Computed values

single Ni adatom at a densely packed step edge of W(110) by transition-state theory on PBEsol with r²SCAN+rVV10's prefactor (remark: the same calculation in r2SCAN+rVV10 missed its lab check on barriers) → hop frequency per pathway for crossing the descending step at 25 °C 0.0060 s⁻¹, hop frequency per pathway for crossing the descending step at 100 °C 4.8 s⁻¹, hop frequency per pathway for crossing the descending step at 250 °C 9600 s⁻¹, hop frequency per pathway for crossing the descending step at 400 °C 650000 s⁻¹
ordered inverse spinel Zn2SnO4 [No. 91], Pd_i by DFT-r2SCAN → minimum Pd–O interatomic distance in charge state +4 2.02 angstrom, minimum Pd–O interatomic distance in charge state +3 2.05 angstrom, minimum Pd–O interatomic distance in charge state +1 2.00 angstrom, minimum Pd–O interatomic distance in charge state 0 2.00 angstrom
amorphous In-Zn oxide (In:Zn = 2:1), O atom (bonded to 4 In; 3.91 Å from the defect) at interstitial H (charge +1; as a hydroxyl; nearest metals In at 2.6 Å, In at 2.7 Å, In at 2.8 Å, In at 2.9 Å and In at 3.0 Å) by DFT-r2SCAN (remark: such values missed their lab check; a learned potential made the glass) → C_Q(¹⁷O) 1.88 MHz, EFG asymmetry parameter η 0.69
SiO2 on Si3N4, N atom (bonded to 2 Si at 1.73 to 1.76 Å and 1 P at 1.76 Å; bonded to the added P; 1.9 Å into the amorphous Si3N4 from the interface) at a Si dangling bond (backed by three N) with P in place of the Si (charge 0; 2.1 Å into the amorphous Si3N4 from the interface) in a stack by DFT-HSE06 (remark: one small model of the interface) → IAO partial charge on N in the ground state -1.05 e
the reaction Ti(cyclo[CCHCHCHCH])(Cp)* → Ti(Cp)* + cyclo[CCHCHCHCH]* on Si/Ti-terminated Ti5Si3(0001) by RPBE//rev-vdW-DF2 (remark: this method puts whole depositions too far uphill; the program warned about an electronic state; an adsorbate's ring lies on the surface, and has nearly left its metal) → energy of reaction with all species adsorbed separately -0.12 eV
rutile SnO2 [P42/mnm], Al on Sn's site next to Al on Sn's site, charge -1, spin 1/2, about Cs symmetry, nucleus: Sn with 6 O at 2.04 to 2.21 Å, 2.21 Å from the atom with the most spin by DD-PBE0 on HSE06 geometries (remark: the isotropic part lacks core polarization) → ¹¹⁹Sn isotropic hyperfine parameter 138 MHz, axial component b of the tin-119 hyperfine tensor (A∥ = A_iso + 2b) 7.70 MHz
m-HfO2, (In_Hf + Cu_i) complex, lowest formation energy configuration for each q by DFT-r2SCAN (remark: the supercell may bias an open shell's anisotropy; not checked against measurements) → formation energy shift per percent of tensile biaxial (001) strain, q = +1, at E_F = E_V -155 meV/%, linear coefficient of E_f(ε) for uniaxial stress in the [100] direction, ε > 0 in tension, charge state +1, ε_F at the VBM -75 meV/%
amorphous InGaO_x (In/Ga = 3/1), O atom (bonded to 2 In and 1 Ga; 3.35 Å from the defect) at an O vacancy (charge +2; the missing O was bonded to 2 In and 1 Ga; nearest metals In at 2.3 Å, Ga at 2.3 Å, In at 2.4 Å, Ga at 3.2 Å and In at 3.4 Å) by DFT-r2SCAN (remark: not checked against measurements; a learned potential made the glass; includes a lasting rearrangement of the glass; without the cell's charged background, about 0.2 eV higher per unit of positive charge; with the core hole its sign may differ) → O 1s XPS binding energy shift (initial-state approximation) referenced to the mean of all O sites in the defect-free film 0.02 eV, O 1s binding energy shift in the initial-state approximation, relative to the same atom without the defect 0.23 eV
amorphous InGaZnO4 with 6.9 OH per nm², O atom (in C2H7O3Sn; bonded to H and Sn) of the adsorbed product of the step O-Sn(OMe)3* + H2O → O-Sn(OH)(OMe)2* + MeOH (earlier: Sn(OMe)4 monomer binds at O-H and loses OMe as MeOH), coverage 0.86 per nm² by PBEsol ΔSCF on r²SCAN+rVV10 geometries (remark: its lab check passed, but had no case like this; one small patch, and a learned potential made the glass; the surface is metastable, as it has a lower form; the product may have lower forms) → O 1s core-level binding energy (CLBE, from the surface's pre-adsorption vacuum level, aligned to one measured peak) 536.72 eV, O 1s core-level shift with respect to the substrate line 2.08 eV
4H-SiC [P63mc], Ag on Si's site, 4H polytype, charge -2, spin 1/2, on the hexagonal site of Si, about C1 symmetry, nucleus: Si with 4 C at 1.83 to 1.90 Å, 4.94 Å from the atom with the most spin by PBEsol on HSE06 geometries (remark: rough, as it's sensitive to the k-mesh; the isotropic part lacks core polarization) → ²⁹Si isotropic hyperfine coupling constant 10.9 MHz, anisotropic ²⁹Si hyperfine constant b (A∥ = a + 2b) -0.85 MHz
zinc-blende GaP [F-43m], Cu on Ga's site, charge -2, atom: P with 1 Cu at 2.27 Å and 3 Ga at 2.32 Å, 2.3 Å from the defect by r²SCAN ΔSCF (remark: such values missed their lab check, which had only other elements; one k-point can split like atoms by about 0.3 eV) → P 2p core-level binding energy shift from the defect-free crystal -1.04 eV, P 2p BE shift due to initial-state effects, relative to the perfect lattice -1.07 eV, final-state contribution to the P 2p core-level shift relative to the perfect crystal 0.03 eV
amorphous 4:2:3 indium-gallium-zinc oxide, O atom (bonded to 2 In, 1 Ga and 1 Zn; 3.13 Å from the defect) at an O vacancy holding one H (charge -1; as H on metal; the missing O was bonded to 1 In, 1 Ga and 1 Zn; nearest metals Ga at 1.8 Å, Zn at 2.5 Å, In at 2.6 Å, Zn at 3.0 Å and In at 3.5 Å) by DFT-r2SCAN (remark: not checked against measurements; a learned potential made the glass; it may ionize in a larger cell; metals trap two of the electrons, and in HSE06 such forms are almost never as stable as charge +1; without the cell's charged background, about 0.2 eV higher per unit of positive charge; with the core hole its sign may differ) → O 1s XPS binding energy shift (initial-state approximation) referenced to the mean of all O sites in the defect-free film 0.47 eV, O 1s binding energy shift in the initial-state approximation, relative to the same atom without the defect 0.20 eV
γ-InSe:N (R3m) with 2% of Se replaced by N (3.4 × 10^20 cm^-3), layered bulk, q = 0 dopants in a periodic supercell, site adjacent to 3 In on the −z side of its layer, cell fixed at the host r2SCAN+rVV10 lattice, dopant site 3m, spin-orbit coupling not included by r²SCAN on r²SCAN+rVV10 geometries (remark: not checked against measurements; another form is close in energy, and other methods may prefer it; its carriers are neither clearly free nor bound; the valence band edge is ill-defined) → theoretical center of gravity of the minority-spin in-gap impurity band relative to the valence-band maximum 0.14 eV, theoretical lower edge of the spin-down (minority) in-gap impurity band relative to E_V 0.08 eV, theoretical in-gap IB maximum, E_max − E_v (minority spin) 0.23 eV, occupancy of the minority-spin in-gap impurity band 1 %, N-projected weight of the in-gap impurity band (minority spin) 35 %, degree of localisation of the minority-spin in-gap impurity band on the atoms neighbouring N 9 %
bare Mo(110), band of the bend of CH bonded to two C and Ru (mixed with the C-C stretch of CH bonded to two C and Ru; the 3rd highest in wavenumber of 6 such; 2 modes per cell) at the reacting site after the step RuCp2 → Ru(C5H5)* + C5H5*, 1.1 nm² cell by DFT-PBEsol (remark: not checked against measurements; the product may have lower forms) → infrared band strength per cell for out-of-plane polarisation 0.2 km/mol
hydroxylated monoclinic ZrO2(-111), with 4.5 bridging OH per nm², reaction O-H* + Zr(OMe)4 → O-Zr(OMe)3* + MeOH (first ligand exchange), 1.33 nm² cell by HSE06-D3(BJ)//r²SCAN+rVV10 (remark: not checked against measurements) → ΔE from infinitely separated reactants to infinitely separated products -3.07 eV, reaction energy ΔE from non-interacting reactants to adsorbed products, desorption not included -3.66 eV, desorption energy of the gas-phase product 0.59 eV
Si dangling bond (backed by three N) with the Si replaced by As, near the interface of Si3N4 on the polar faces of Al0.25Ga0.75N, Si3N4/Al0.25Ga0.75N interface #2 (N-polar, (000-1)), 1.0 Å on the amorphous Si3N4 side by DFT-HSE06 (remark: one site in one model; this method missed its lab check) → (0/-1) charge transition level above the VBM of Al0.25Ga0.75N 3.50 eV
Al(C2H5)Br2 adsorbed on Al-terminated D023-ZrAl3(110) by detailed balance with unit sticking on r²SCAN+rVV10//rev-vdW-DF2 (remark: the same calculation in rev-vdW-DF2 missed its lab check on binding energies) → log10 k_des (s⁻¹) at 200 °C -5.0, log10 k_des (s⁻¹) at 300 °C -1.1, log10 k_des (s⁻¹) at 400 °C 1.6
amorphous GaZnO_x (Ga/Zn = 1/5), Zn atom (bonded to 4 O at 1.92 to 1.98 Å), undefected host, quenched structure no. 7 by DFT-r2SCAN (remark: such values missed their lab check; a learned potential made the glass) → ⁶⁷Zn C_Q -15.6 MHz, EFG asymmetry parameter η 0.34
amorphous 3:2:1 indium-gallium-zinc oxide, O atom (bonded to 1 In, 2 Ga and 1 Zn; 3.80 Å from the defect) at interstitial H (charge +1; as a hydroxyl; nearest metals Ga at 2.2 Å, Ga at 2.4 Å, Zn at 2.5 Å, In at 3.0 Å and In at 3.0 Å) by LAK on r²SCAN geometries (remark: such values missed their lab check; a learned potential made the glass) → C_Q(¹⁷O) 1.07 MHz
amorphous GaZnO_x (Ga/Zn = 5/1), O atom (bonded to 3 Ga; 2.95 Å from the defect) at an O vacancy with one H 3.9 Å away (charge +1; as H on metal; the missing O was bonded to 3 Ga; the metals nearest to the vacant site are Ga at 1.8 Å, Ga at 2.1 Å, Ga at 2.4 Å, Ga at 2.9 Å and Ga at 3.2 Å) by DFT-r2SCAN (remark: not checked against measurements; a learned potential made the glass; without the cell's charged background, about 0.2 eV higher per unit of positive charge; with the core hole its sign may differ) → O 1s XPS binding energy shift (initial-state approximation) referenced to the mean of all O sites in the defect-free film 0.51 eV, O 1s binding energy shift in the initial-state approximation, relative to the same atom without the defect -0.08 eV
initially bare α-MoO3(010), after replacing 3.1 O per nm² by 2 Cl each, reaction O(surface) + 2 HCl(g) → 2 Cl(surface) + H2O(g), 1.29 nm² cell by HSE06//r²SCAN+rVV10 (remark: not checked against measurements; a rebuilt layer, which a real surface needn't reach; the slab may be too thin) → mean energy change of the reaction on going from zero to this coverage 0.03 eV, average reaction energy from 1.5 per nm² to this coverage -0.60 eV
Ru [No. 194], Ti_Ru + N_i defect complex, 96-site supercell, pair separation 4.29 Å, 1 common host neighbor, N coordinated by 6 Ru by RPBE on rescaled r²SCAN geometries (remark: not checked against measurements; may not be converged with the k-mesh) → binding energy (positive for attraction) -0.016 eV
gas-phase oxidative addition MoCp2 + GeH4 → MoH(GeH3)Cp2 by PW6B95-D3(BJ)//ωB97X-D3(BJ) (remark: the same calculation in ωB97M-V missed its lab check on activation energies) → Δ‡H at 298 K (triplet PES, referenced to separated reactants) 35.5 kJ mol⁻¹
amorphous In-Ga oxide (In:Ga = 1:1), O atom (bonded to 2 In and 2 Ga; to 1 In and 2 Ga without the defect; 2.59 Å from the defect) at interstitial H (charge -1; as H on metal; nearest metals Ga at 1.6 Å, In at 2.0 Å, Ga at 2.7 Å, In at 2.7 Å and Ga at 3.3 Å) by DFT-r2SCAN (remark: not checked against measurements; a learned potential made the glass; usually not the lowest form at this charge; without the cell's charged background, about 0.2 eV higher per unit of positive charge; with the core hole its sign may differ) → O 1s XPS binding energy shift (initial-state approximation) referenced to the mean of all O sites in the defect-free film 0.20 eV, O 1s binding energy shift in the initial-state approximation, relative to the same atom without the defect 0.19 eV